Computed values

A surface Ti atom (bonded to 5 O, and to O of the adsorbate; 2.5 Å below the adsorbate-free surface's top heavy atom) beside intact adsorbed EtOH on chlorinated rutile TiO2(110), with 2.6 terminal Cl and 2.6 bridging Cl per nm² (coverage 0.87 per nm²) was studied in r2SCAN ΔSCF on r2SCAN+rVV10 geometries (remark: its lab check passed, but had no case like this; its calibration, in a metal, may not carry over; less sure, as electrons probably drifted into a level that the hole pulls down; less sure for a transition metal in a compound), where its core-level Ti 2p3/2 binding energy (from the vacuum level of the adsorbate-free surface, calibrated to one measured line) equals 464.46 eV. A surface Ti atom (bonded to H and 5 N; level with the adsorbate-free surface's top heavy atom) beside reacted BuPO3H2 (split into C4H10O3P (on Ti) and H (on Ti)) on bare TiN(100) (coverage 0.56 per nm²) was studied in RPBE ΔSCF on r2SCAN+rVV10 geometries (remark: its lab check passed, but had no case like this; its calibration, in a metal, may not carry over; other products may be lower), where its core-level Ti 2p3/2 binding energy (from the Fermi level, calibrated to one measured line) equals 454.91 eV.